Calculated properties

compound, space group, method, remark, volume [Å^3/atom]
BiNbZr3, "C2/m, no. 12", SevenNet-0 (machine-learned potential), doubtful: it relaxed to a cell whose proportions differ from the given one's by over 8%, 23.3
CdHgZn2S3Se, Cm, TPSSh, -, 23.6
AsAu2BaPSr, "C2221, no. 20", HSE06, -, 25.5
CuFePt, "Imm2, no. 44", PBEsol, -, 12.8
BrMgSbTe2, "C2/m, no. 12", r2SCAN, -, 32.2
Mn3Fe9Co2Ni, Cm, PBEsol, doubtful, 10.1
AgBa2Cu, "R3m, no. 160", PET-OMat-S (machine-learned potential), -, 40.6
HfNi9Ti8, "P31m, no. 157", r2SCAN, -, 13.6
Ba2Cu2PSb, "Amm2, no. 38", PET-MAD-S 1.6 (machine-learned potential), -, 26.4
ZrTa3W8, P3m1, PBEsol, -, 17.3
CLa6O5, "C2/m, no. 12", PBEsol, -, 17.2
FeIr2, P-3m1, r2SCAN, -, 13.6
CaTaNO2, Pmc21, AM05, -, 12.5
AlSc3Se4Te2, "C2, no. 5", r2SCAN, -, 26.4
Au2Ag2Ga, C2/c, PBEsol, -, 16.6
AgIn4, "I4/m, no. 87", PET-OMAD-S (machine-learned potential), -, 23.3
MgNa2Se4Zr, "P2/m, no. 10", Hartree-Fock, -, 24.7
Cd2LaMg4Y, "P4/mmm, no. 123", vdW-DF2, -, 25.4
Ag5Zr, "P4/mmm, no. 123", PET-MAD-S 1.6 (machine-learned potential), -, 18.3
Cu2MgSe3SiTe, "Cm, no. 8", PET-OMat-S (machine-learned potential), -, 23.8
CrPt4, "I4/m, no. 87", r2SCAN, -, 15.0
AgO6V2, "P-1, no. 2", SevenNet-0 (machine-learned potential), -, 14.7
Co3PdTi4, "R-3m, no. 166", PBEsol, -, 13.4
Ta8NbV5, Pm, PET-OMat-S (machine-learned potential), -, 16.6